First-principles data

clean m-HfO$_2$(001), B atom (in BH2; bonded to 2 H, and to O of the surface) of reacted B2H6 (split into BH2 (on Hf and O) and BH4 (on Hf)), coverage 0.95 per nm²
functional: HSE06 ΔSCF on r2SCAN+rVV10 geometries
remark: its lab check passed, but had no case like this; the surface is metastable, as it has a lower form; other products may be lower
B 1s BE (vs. E$_{vac}$ of the adsorbate-free surface, one-point calibration to experiment): 196.73 eV